Computed values

[PET-MAD-S 1.6 (machine-learned potential)] Mg₂LaTe₃F (P6̄m2, hexagonal), (0001) biaxial strain, ε = +1.6%: ΔE vs. the undeformed cell = 5.472 meV per atom, mean biaxial stress (tension positive) = 2.089 GPa
[SevenNet-l3i5 (machine-learned potential)] InGa₂Bi₃ (P3m1, trigonal), (0001)-plane biaxial strain: +1.6%, cell clamped out of plane: ΔE vs. the undeformed cell = 4.817 meV per atom, mean biaxial stress (tension positive) = 1.320 GPa
[rigid-ion Morse (force field)] Sr₃ZrTi₂O₉ (P4/mmm, tetragonal), (110) biaxial strain, ε = -1%: ΔE vs. the undeformed cell = 2.792 meV per atom, mean biaxial stress (tension positive) = -3.511 GPa
[SevenNet-l3i5+D3(BJ) (machine-learned potential)] Li₂TaNbO₆ (C2, monoclinic), +0.5% [010] uniaxial strain: ΔE vs. the undeformed cell = 0.146 meV per atom, uniaxial stress (tension positive) = 0.771 GPa
[PET-OMat-S (machine-learned potential)] xenotime-type ScPO₄, (001) biaxial strain, ε = -0.5%: ΔE vs. the undeformed cell = 0.388 meV per atom, mean biaxial stress (tension positive) = -1.167 GPa
[rigid-ion Morse (force field)] Ba₂SnTiO₆ (P4/mmm, tetragonal), (110) biaxial strain, ε = +0.5%: ΔE vs. the undeformed cell = 0.680 meV per atom, mean biaxial stress (tension positive) = 1.608 GPa
[DFT-PBEsol] defect chalcopyrite CdGa₂Te₄ (I4̄, tetragonal), (001) biaxial strain, ε = +3.6%: ΔE vs. the undeformed cell = 7.934 meV per atom, mean biaxial stress (tension positive) = 1.094 GPa
[DFT (r2SCAN)] rock-salt InSb (Fm-3m), +1% uniaxial strain along [111], other dimensions held: ΔE vs. the undeformed cell = 0.471 meV per atom, uniaxial stress (tension positive) = 0.615 GPa
[GFN1-xTB (tight binding)] Ga2AlAs3 (Imm2), -0.8% biaxial strain in the (001) plane: ΔE vs. the undeformed cell = 0.782 meV per atom, mean biaxial stress (tension positive) = -0.690 GPa
[MACE-MPA-0+D3(BJ) (machine-learned potential)] Bi₂O₂Se (I4/mmm, tetragonal), +1.5% [001] uniaxial strain: ΔE vs. the undeformed cell = 1.451 meV per atom, uniaxial stress (tension positive) = 1.656 GPa
[MACE-MPA-0 (machine-learned potential)] TiNbSi₄ (F222, orthorhombic), (100)-plane biaxial strain: +1.5%, cell clamped out of plane: ΔE vs. the undeformed cell = 9.012 meV per atom, mean biaxial stress (tension positive) = 6.355 GPa
[r2SCAN+SOC] NiAs-type SnCu, -3% [0001] uniaxial strain (remark: doubtful): ΔE vs. the undeformed cell = 7.573 meV per atom
[DFT (r2SCAN)] Al₂AsSb (P4̄m2, tetragonal), (001) biaxial strain, ε = -1%: ΔE vs. the undeformed cell = 1.699 meV per atom, mean biaxial stress (tension positive) = -1.052 GPa
[MACE-MPA-0 (machine-learned potential)] Ge₂S₂TeSe, 2D slab, in-plane εxx = εyy = +0.8%: ΔE vs. the undeformed cell = 1.354 meV per atom, average in-plane stress σ2D (+ tensile, − compressive) = 0.742 N/m
[SevenNet-l3i5 (machine-learned potential)] DyLaNi₂C₄ (Amm2, orthorhombic), (001) biaxial strain, ε = +1.2%: ΔE vs. the undeformed cell = 2.361 meV per atom, mean biaxial stress (tension positive) = 2.388 GPa
[DFT-PBEsol] hcp Al (P6₃/mmc, hexagonal), (0001) biaxial strain, ε = -2.4% (remark: doubtful): ΔE vs. the undeformed cell = 11.05 meV per atom
[PET-MAD-S 1.6 (machine-learned potential)] Ge₃SiO₈ (C2, monoclinic), (001) biaxial strain, ε = +1%: ΔE vs. the undeformed cell = 0.434 meV per atom, mean biaxial stress (tension positive) = 0.484 GPa
[PET-OMAD-S+D3(BJ) (machine-learned potential)] YSeH (P6̄m2, hexagonal), -2.4% [112̄0] uniaxial strain: ΔE vs. the undeformed cell = 5.116 meV per atom, uniaxial stress (tension positive) = -4.517 GPa
[DFT-PBEsol] Hf₄CP₄ (I4/mmm, tetragonal), (001) biaxial strain, ε = -2.4%: ΔE vs. the undeformed cell = 15.55 meV per atom, mean biaxial stress (tension positive) = -4.414 GPa
[GFN1-xTB (tight binding)] InGaN₂ (P4̄m2, tetragonal), -1% [100] uniaxial strain: ΔE vs. the undeformed cell = 0.506 meV per atom, uniaxial stress (tension positive) = -1.100 GPa
[PET-OMAD-S (machine-learned potential)] SnSi₅Ge₆ (P4̄m2, tetragonal), +2.25% shear deformation between [110] and [001]: ΔE vs. the undeformed cell = 1.571 meV per atom, shear stress = 1.026 GPa
[rigid-ion Morse (force field)] TiO₂(B), (001) biaxial strain, ε = +1.5% (remark: doubtful: it relaxed to a cell whose proportions differ from the given one's by over 8%): ΔE vs. the undeformed cell = 5.165 meV per atom, mean biaxial stress (tension positive) = 4.299 GPa
[DFT-PBE] Ga₇P₅As₂ (R3m, rhombohedral), (101̄0) biaxial strain, ε = +1.5%: ΔE vs. the undeformed cell = 4.423 meV per atom, mean biaxial stress (tension positive) = 2.260 GPa
[DFT (r2SCAN)] WS₂, 2D slab, in-plane εxx = εyy = +2%: ΔE vs. the undeformed cell = 13.30 meV per atom, average in-plane stress σ2D (+ tensile, − compressive) = 3.575 N/m
[RPBE+D3] ZnSnBr₆, 2D slab, in-plane εxx = εyy = +2%: ΔE vs. the undeformed cell = 3.457 meV per atom, average in-plane stress σ2D (+ tensile, − compressive) = 0.597 N/m
[SevenNet-l3i5 (machine-learned potential)] HfPdNi₂Ge₂ (P4mm, tetragonal), +2.4% shear deformation between [100] and [001]: ΔE vs. the undeformed cell = -0.312 meV per atom, shear stress = -0.239 GPa
[optB86b-vdW] MgSO (R3m, rhombohedral), (0001) biaxial strain, ε = +1.6%: ΔE vs. the undeformed cell = 3.193 meV per atom, mean biaxial stress (tension positive) = 2.271 GPa
[DFT (r2SCAN)] Ti₂PtPdSi₂ (Pmn2₁, orthorhombic), +2.4% [001] uniaxial strain: ΔE vs. the undeformed cell = 6.837 meV per atom, uniaxial stress (tension positive) = 6.169 GPa
[MACE-MPA-0 (machine-learned potential)] CrAl₅ (P6₃22, hexagonal), (0001) biaxial strain, ε = -0.75%: ΔE vs. the undeformed cell = 0.978 meV per atom, mean biaxial stress (tension positive) = -1.461 GPa
[DFT-PBE] zinc blende SiSn, -1% [111] uniaxial strain: ΔE vs. the undeformed cell = 0.960 meV per atom, uniaxial stress (tension positive) = -1.094 GPa
[DFT (LDA)] PdNi₃Si₄ (Pm, monoclinic), (001)-plane biaxial strain: +3%, cell clamped out of plane (remark: doubtful): ΔE vs. the undeformed cell = 27.62 meV per atom
[DFT-PBE] hexagonal-diamond Ge, +4.5% shear deformation between [11̄00] and [0001]: ΔE vs. the undeformed cell = 5.417 meV per atom, shear stress = 1.611 GPa